Simulation summary

## Si(100)-(2×1) fully terminated by H–Si–Si–OH dimers, all oriented the same way along the row, reaction O-H* + O-GaMe2* → (O)2GaMe* + CH4 (later ligand exchange; following O-H* + GaMe3 → O-GaMe2* + CH4; the grafted Ga is bonded to one O and one OH of the surface), cell area 1.18 nm²
r2SCAN+rVV10 results
saddle-point distance R(H···C) of the bond formed in the reaction: 1.42 Å
TS bond length of the scissile O-H bond: 1.24 Å
TS bond length of the scissile Ga-C bond: 2.15 Å
lower bound for the imaginary frequency ν‡ at the saddle point: 1312 cm-1